Within DD-r2SCAN, an O monovacancy (V_{O}) in monoclinic HfO2 [P21/c] (O site type: 3 × Hf at mean 2.08 Å, spin polarization 1 μB at q = +1 and 0 μB at q = 0, metastable minimum used for q = 0) (remark: such barriers missed their lab check, and real ones can be far lower) is found to have a classical capture barrier from the configuration-coordinate curves (electron capture at charge +1) of 0.26 eV and a Marcus capture barrier (electron capture at charge +1) of 0.19 eV.